First-principles data

Formula & Space group & Theory & Theoretical difference between the direct and fundamental band gaps (GLLB-SC) [eV] \\
\hline
Rb3Ag3As2 & R-3m & GLLB-SC & 0.09 \\
LiNbO$_{2}$ & P6$_{3}$/mmc, No. 194 & GLLB-SC & 0.00 \\
ordered In$_{0.5}$Ga$_{0.5}$S & P2$_{1}$/m, No. 11 & GLLB-SC & 0.00 \\
Cu$_{2}$ZrCl$_{6}$ & P$\bar{1}$, No. 2 & GLLB-SC & 0.07 \\
dolomite-type BaTi(BO$_{3}$)$_{2}$ & R$\bar{3}$, No. 148 & GLLB-SC & 0.00 \\